Calculated properties

Formula; Method; Remark; n-SBH [eV]; p-SBH [eV]
V (100)/monolayer SnSe; r2SCAN+rVV10 with HSE06 band edges; "the sheet didn't stay whole; this method failed a lab check: a barrier's change between two contacts, against spectra"; 0.478; 1.067
K on Cd2SeTe(001); r2SCAN with HSE06 band edges; "this method failed a lab check: a barrier's change between two contacts on one III–V crystal; this method failed a lab check: a barrier's change between two nitrides or other such compounds on Si or Ge"; -0.42; 1.52
Mo₅Si₃/Ga₂AsSb (001); r2SCAN with HSE06 band edges; this method failed its lab check; 0.16; 0.25
HfSi (110) [Pnma]/MoTe₂ (0001) [P6₃/mmc] contact; r2SCAN+rVV10 with HSE06 band edges; this method failed a lab check: a barrier's change between two metals on one substrate; 0.25; 0.96